DFT results

r²SCAN run on Cl at the Σ3 (111)[1-10] symmetric tilt grain boundary in bcc W, substituting for W 1.3 Å from the boundary plane, one solute atom per 0.70 nm² (remark: this method missed its lab check) finished: energy change on moving the solute from a substitutional site in bulk W to the segregation site = -2.07 eV